We ran r2SCAN meta-GGA on cubic FeMnVTi (space group F-43m) and found that its ⟨q_Bader⟩(Ti) is 1.15 e, its ⟨q_Bader⟩(V) is 0.64 e, its ⟨q_Bader⟩(Mn) is -0.81 e and its ⟨q_Bader⟩(Fe) is -0.98 e.
We ran r2SCAN meta-GGA on Sr2MgRh2 (space group Immm) and found that its ⟨q_Bader⟩(Sr) is 1.23 e, its ⟨q_Bader⟩(Mg) is 1.30 e and its ⟨q_Bader⟩(Rh) is -1.88 e.
When orthorhombic Zn4Au2La (space group Cmmm) is calculated with r2SCAN meta-GGA, the ⟨q_Bader⟩(La) is 1.70 e, the ⟨q_Bader⟩(Au) is -1.09 e and the ⟨q_Bader⟩(Zn) is 0.12 e.
When hexagonal SnPtTb (space group P-62m) is calculated with r2SCAN meta-GGA, the ⟨q_Bader⟩(Tb) is 1.63 e, the ⟨q_Bader⟩(Pt) is -1.70 e and the ⟨q_Bader⟩(Sn) is 0.07 e.
We ran r2SCAN meta-GGA on trigonal Ru2ZnO6 (space group P321) and found that its ⟨q_Bader⟩(Zn) is 1.45 e, its ⟨q_Bader⟩(Ru) is 2.12 e and its ⟨q_Bader⟩(O) is -0.95 e.
We ran r2SCAN meta-GGA on monoclinic IrBiS (space group P2_1/c) and found that its ⟨q_Bader⟩(Bi) is 0.67 e, its ⟨q_Bader⟩(Ir) is -0.12 e and its ⟨q_Bader⟩(S) is -0.54 e.
We ran r2SCAN meta-GGA on orthorhombic Ga4CuRhSc2 (space group Amm2) and found that its ⟨q_Bader⟩(Sc) is 1.57 e, its ⟨q_Bader⟩(Rh) is -1.36 e, its ⟨q_Bader⟩(Cu) is -0.75 e and its ⟨q_Bader⟩(Ga) is -0.26 e.
When WNi2Pt (space group Pnma) is calculated with r2SCAN meta-GGA, the ⟨q_Bader⟩(W) is 1.10 e, the ⟨q_Bader⟩(Ni) is -0.08 e and the ⟨q_Bader⟩(Pt) is -0.94 e.
We ran r2SCAN meta-GGA on monoclinic FeNiS4 (space group P2_1/c) and found that its ⟨q_Bader⟩(Ni) is 0.77 e, its ⟨q_Bader⟩(Fe) is 0.83 e and its ⟨q_Bader⟩(S) is -0.40 e.
We ran r2SCAN meta-GGA on monoclinic Cs2PdN4O12 (space group P2_1/c) and found that its ⟨q_Bader⟩(Cs) is 0.94 e, its ⟨q_Bader⟩(Pd) is 1.02 e, its ⟨q_Bader⟩(N) is 0.89 e and its ⟨q_Bader⟩(O) is -0.54 e.
When ZrPtP (space group P-6m2) is calculated with r2SCAN meta-GGA, the ⟨q_Bader⟩(Zr) is 1.82 e, the ⟨q_Bader⟩(Pt) is -1.25 e and the ⟨q_Bader⟩(P) is -0.57 e.
When monoclinic CoNb2P (space group P2_1/m) is calculated with r2SCAN meta-GGA, the ⟨q_Bader⟩(Nb) is 1.14 e, the ⟨q_Bader⟩(Co) is -0.91 e and the ⟨q_Bader⟩(P) is -1.38 e.
We ran r2SCAN meta-GGA on cubic OsPbO3 (space group Fd-3m) and found that its ⟨q_Bader⟩(Pb) is 1.04 e, its ⟨q_Bader⟩(Os) is 2.22 e and its ⟨q_Bader⟩(O) is -1.09 e.
When cubic LaBaLiTeO6 (space group F-43m) is calculated with r2SCAN meta-GGA, the ⟨q_Bader⟩(Li) is 0.91 e, the ⟨q_Bader⟩(Ba) is 1.58 e, the ⟨q_Bader⟩(La) is 2.22 e, the ⟨q_Bader⟩(Te) is 3.40 e and the ⟨q_Bader⟩(O) is -1.35 e.
We ran r2SCAN meta-GGA on Sr5Rh2Zn5 (space group C2/m) and found that its ⟨q_Bader⟩(Sr) is 1.29 e, its ⟨q_Bader⟩(Rh) is -1.38 e and its ⟨q_Bader⟩(Zn) is -0.74 e.
When orthorhombic Zr2ScC2 (space group Immm) is calculated with r2SCAN meta-GGA, the ⟨q_Bader⟩(Sc) is 1.61 e, the ⟨q_Bader⟩(Zr) is 1.38 e and the ⟨q_Bader⟩(C) is -2.18 e.